DFT results

Al(CH3CH(CH2)CH3)3Cl adsorbed on Al/Ir-terminated IrAl(110) by rev-vdW-DF2 (remark: a bond is so stretched that an adsorbate may be little more than its pieces) => shortest adsorbate-to-substrate C–Ir bond distance 2.21 Å, shortest adsorbate-to-substrate Cl–Ir bond distance 2.57 Å, aluminum–carbon bond length in the adsorbate 1.97 Å, length of the longest C-C bond within the adsorbed species 1.55 Å, aluminum–chlorine bond length in the adsorbate 2.25 Å
HCO adsorbed on Ir(111) precovered with 7.8 O per nm², 1.03 nm² cell by rev-vdW-DF2 => shortest adsorbate-to-substrate C–Ir bond distance 1.97 Å, shortest adsorbate-to-substrate O–Ir bond distance 2.19 Å, carbon–hydrogen bond length in the adsorbate 1.11 Å, carbon–oxygen bond length in the adsorbate 1.26 Å